Simulation summary

TiN(100) with H in subsurface interstitial sites, 1.4 H nm⁻², minimum-energy subsurface site no deeper than 2.15 Å
functional: r2SCAN+rVV10 on rescaled rev-vdW-DF2 geometries
remark: the same calculation in rev-vdW-DF2 missed its lab check on pure metals; reference state: run without spin, though it may be magnetic
energy with respect to surface-adsorbed H: 2.00 eV

hydroxylated monoclinic HfO₂(1̄11) with terminal and bridging OH densities of 2.3 and 2.3 nm⁻² respectively, band of the antisymmetric Hf-O stretch of O bonded to three Hf and Ru (one mode per cell) at the reacting site after the step O-H* + Ru(EtCp)(dmpd) → O-Ru(EtCp)* + Hdmpd (dmpd = 2,4-dimethylpentadienyl), A_cell = 1.3 nm²
functional: r2SCAN+rVV10
remark: the product may have lower forms; less sure, as it couples to atoms that were held
weight of the assigned motion in the band: 63 %